Simulation summary

Q: What does HSE06 give for CuAgCdSiS2Te2 (space group C2)?
A: The energy of mixing from Cu2CdSiS2Te2 and Ag2CdSiS2Te2 in the Fmm2 structure is 0.707 meV/atom.